Mg3SnSe4 (P4/mmm)
functional: PBEsol
cell volume per atom: 22.1 Å³ per atom

HgSiF6 (R-3, no. 148)
functional: AM05
cell volume per atom: 12.2 Å³ per atom